Computed values

When a substitutional molybdenum impurity at the tantalum site (MoTa) in rhombohedral BiLi₂O₆Ta [R3] (substituted fraction x = 1/7) is calculated with r²SCAN, the lattice parameter along the a axis is 5.217 Å, the c lattice constant is 14.03 Å, the average distance from the impurity site to the 6 nearest atoms is 1.929 Å and the ΔV/V (per-atom volumes) is 0.346 %. When a substitutional tellurium impurity at the selenium site (TeSe) in tetragonal GaPSe₄ [P4̄2c] (substituted fraction x = 1/32) is calculated with r2SCAN+D3(BJ), the lattice parameter along the a axis is 6.121 Å, the c lattice constant is 8.910 Å, the average distance from the impurity site to the 2 nearest atoms is 2.528 Å and the ΔV/V (per-atom volumes) is 0.900 %. When Cl substituting for Si in diamond cubic Si [Fd-3m] (1 in 32) is calculated with r²SCAN, the lattice parameter along the a axis is 5.471 Å, the average distance from the impurity site to the 4 nearest atoms is 2.733 Å and the ΔV/V (per-atom volumes) is 1.742 %. When a substitutional ruthenium impurity at the iron site (RuFe) in tetragonal Al₈Fe₄Sc [I4/mmm] (substituted fraction x = 1/8) is calculated with GGA-PBEsol, the lattice parameter along the a axis is 8.545 Å, the c lattice constant is 4.991 Å, the average distance from the impurity site to the 10 nearest atoms is 2.561 Å and the ΔV/V (per-atom volumes) is 1.448 %.